Calculated properties

HgSnSe₂ (Cm); r²SCAN; ρ: 6.583 g/cc; mean nearest-neighbour distance: 2.751 Å; a-axis length: 8.386 Å; unit cell dimension b: 4.812 Å; lattice parameter c: 6.595 Å; ∠(a, c) of the conventional cell: 115.2 deg
Co₄NbSc₃ (P4/mmm); r²SCAN; ρ: 6.264 g/cc; mean nearest-neighbour distance: 2.671 Å; a-axis length: 3.122 Å; lattice parameter c: 12.60 Å; average Nb-site bond length (8 nearest neighbors): 2.628 Å
Co₂Cd₂RbKCl₁₂ (C2); r²SCAN; ρ: 2.966 g/cc; mean nearest-neighbour distance: 2.406 Å; a-axis length: 15.36 Å; unit cell dimension b: 11.13 Å; lattice parameter c: 6.431 Å; ∠(a, c) of the conventional cell: 114.6 deg
In₂B₂N₃As (Imm2); r2SCAN+rVV10; ρ: 5.790 g/cc; mean nearest-neighbour distance: 1.740 Å; a-axis length: 3.286 Å; unit cell dimension b: 9.511 Å; lattice parameter c: 6.759 Å; average In-site bond length (3 nearest neighbors): 2.256 Å